DFT results

[r2SCAN+rVV10] wurtzite Ga0.75Sc0.25N with Al on 50% of the cation sites, stress-free, one quasi-random Al24Sc12Ga12N48 cell, uniform polarization reversal through the layered hexagonal structure: spontaneous polarization P_s (half the switched charge along c) = 118.9 μC/cm2, mean anion–cation relative displacement = 1.133 Å, effective charge of an anion over its travel = -3.01 e
[r2SCAN+rVV10] vacancy-compensated Zn-doped wurtzite Al₀.₆₇Sc₀.₃₃N (Zn on 12.5% of cation sites, vacancies on 4.17% of N sites), stress-free, one quasi-random Al26Sc16Zn6N46 cell, uniform polarization reversal through the layered hexagonal structure: spontaneous polarization P_s (half the switched charge along c) = 86.6 μC/cm2, mean anion–cation relative displacement = 0.862 Å, effective charge of an anion over its travel = -3.07 e
[DFT-LDA] wurtzite GaN with 16.7% Sc on the cation sublattice, (0001) film at -3% biaxial strain, one quasi-random Ga40Sc8N48 cell, uniform polarization reversal through the layered hexagonal structure: spontaneous polarization P_s (half the switched charge along c) = 142.6 μC/cm2
[r2SCAN+rVV10] wurtzite AlN with 4.17% B on the cation sublattice, (0001) film at +2% biaxial strain, one quasi-random Al46B2N48 cell, uniform polarization reversal through the layered hexagonal structure: spontaneous polarization P_s (half the switched charge along c) = 127.8 μC/cm2, mean anion–cation relative displacement = 1.105 Å, effective charge of an anion over its travel = -3.02 e
[DFT-LDA] wurtzite AlN with 8.33% B on the cation sublattice, stress-free, one quasi-random Al44B4N48 cell, uniform polarization reversal through the layered hexagonal structure: spontaneous polarization P_s (half the switched charge along c) = 139.9 μC/cm2
[r2SCAN+rVV10] wurtzite AlN with 16.7% B on the cation sublattice, (0001) film at +2% biaxial strain, one quasi-random Al40B8N48 cell, uniform polarization reversal through the layered hexagonal structure: spontaneous polarization P_s (half the switched charge along c) = 134.7 μC/cm2, mean anion–cation relative displacement = 1.096 Å, effective charge of an anion over its travel = -3.01 e
[r2SCAN+rVV10] wurtzite AlN, (0001) film at 0% biaxial strain, uniform polarization reversal through the layered hexagonal structure: spontaneous polarization P_s (half the switched charge along c) = 134.9 μC/cm2, mean anion–cation relative displacement = 1.176 Å, effective charge of an anion over its travel = -2.97 e
[DFT (PBEsol)] wurtzite-type GaN doped with magnesium on 2.08% of the cation sites and oxygen on 2.08% of the anion sites, stress-free, one quasi-random Ga47MgN47O cell, uniform polarization reversal through the layered hexagonal structure: spontaneous polarization P_s (half the switched charge along c) = 132.1 μC/cm2
[DFT (PBEsol)] wurtzite GaN with B on 20.8% of the cation sites, stress-free, one quasi-random Ga38B10N48 cell, uniform polarization reversal through the layered hexagonal structure: spontaneous polarization P_s (half the switched charge along c) = 143.6 μC/cm2
[r2SCAN+rVV10] wurtzite AlN with B on 25% of the cation sites, with the dopants confined to every second basal plane, stress-free, Al36B12N48 cell, uniform polarization reversal through the layered hexagonal structure: spontaneous polarization P_s (half the switched charge along c) = 150.5 μC/cm2, mean anion–cation relative displacement = 1.176 Å, effective charge of an anion over its travel = -2.98 e
[r2SCAN meta-GGA] wurtzite GaN with 25% Sc on the cation sublattice, (0001) film at -1% biaxial strain, one quasi-random Ga36Sc12N48 cell, uniform polarization reversal through the layered hexagonal structure: spontaneous polarization P_s (half the switched charge along c) = 125.7 μC/cm2
[DFT (PBEsol)] wurtzite Al₀.₆₇Sc₀.₃₃N with 16.7% B on the cation sublattice, (0001) film at -2% biaxial strain, one quasi-random Al24Sc16B8N48 cell, uniform polarization reversal through the layered hexagonal structure: spontaneous polarization P_s (half the switched charge along c) = 111.4 μC/cm2
[DFT-LDA] wurtzite AlN with 16.7% Y on the cation sublattice, (0001) film at +2% biaxial strain, one quasi-random Al40Y8N48 cell, uniform polarization reversal through the layered hexagonal structure: spontaneous polarization P_s (half the switched charge along c) = 109.3 μC/cm2
[r2SCAN meta-GGA] wurtzite GaN doped with 33.3% Sc on the cation sites, with the dopants aligned in continuous columns along the c axis, stress-free, Ga32Sc16N48 cell, uniform polarization reversal through the layered hexagonal structure: spontaneous polarization P_s (half the switched charge along c) = 116.4 μC/cm2
[r2SCAN+rVV10] wurtzite AlN with Sc on 16.7% of the cation sites, (0001) film at 0% biaxial strain, one quasi-random Al40Sc8N48 cell, uniform polarization reversal through the layered hexagonal structure: spontaneous polarization P_s (half the switched charge along c) = 123.5 μC/cm2, mean anion–cation relative displacement = 1.128 Å, effective charge of an anion over its travel = -2.99 e
[r2SCAN+rVV10] wurtzite AlN with 8.33% Sc on the cation sublattice, (0001) film at +3% biaxial strain, one quasi-random Al44Sc4N48 cell, uniform polarization reversal through the layered hexagonal structure: spontaneous polarization P_s (half the switched charge along c) = 113.8 μC/cm2, mean anion–cation relative displacement = 1.024 Å, effective charge of an anion over its travel = -3.06 e
[DFT (PBEsol)] wurtzite ZnO with 50% Mg on the cation sublattice, (0001) film at 0% biaxial strain, one quasi-random Zn24Mg24O48 cell, uniform polarization reversal through the layered hexagonal structure: spontaneous polarization P_s (half the switched charge along c) = 80.6 μC/cm2
[DFT (PBEsol)] wurtzite Al₀.₇₅Sc₀.₂₅N with 8.33% Ga on the cation sublattice, (0001) film at -1% biaxial strain, one quasi-random Al32Sc12Ga4N48 cell, uniform polarization reversal through the layered hexagonal structure: spontaneous polarization P_s (half the switched charge along c) = 123.2 μC/cm2
[DFT-LDA] wurtzite Al0.67Sc0.33N with Ga on 25% of the cation sites, stress-free, one quasi-random Al20Sc16Ga12N48 cell, uniform polarization reversal through the layered hexagonal structure: spontaneous polarization P_s (half the switched charge along c) = 114.3 μC/cm2
[DFT (PBEsol)] wurtzite-type ZnO with magnesium on 25% of the cation sites, filling adjoining basal planes sequentially, stress-free, Zn36Mg12O48 cell, uniform polarization reversal through the layered hexagonal structure: spontaneous polarization P_s (half the switched charge along c) = 82.7 μC/cm2
[DFT-LDA] wurtzite GaN with Sc on 41.7% of the cation sites, (0001) film at +2% biaxial strain, one quasi-random Ga28Sc20N48 cell, uniform polarization reversal through the layered hexagonal structure: spontaneous polarization P_s (half the switched charge along c) = 98.1 μC/cm2
[DFT (PBEsol)] wurtzite GaN with 8.33% B on the cation sublattice, stress-free, one quasi-random Ga44B4N48 cell, uniform polarization reversal through the layered hexagonal structure: spontaneous polarization P_s (half the switched charge along c) = 137.9 μC/cm2
[r2SCAN meta-GGA] wurtzite AlN with 33.3% Sc on the cation sublattice, stress-free, one quasi-random Al32Sc16N48 cell, uniform polarization reversal through the layered hexagonal structure: spontaneous polarization P_s (half the switched charge along c) = 111.3 μC/cm2
[r2SCAN+rVV10] wurtzite AlN doped with 50% Sc on the cation sites, with the dopants aligned in continuous columns along the c axis, stress-free, Al24Sc24N48 cell, uniform polarization reversal through the layered hexagonal structure: spontaneous polarization P_s (half the switched charge along c) = 88.1 μC/cm2, mean anion–cation relative displacement = 0.853 Å, effective charge of an anion over its travel = -3.10 e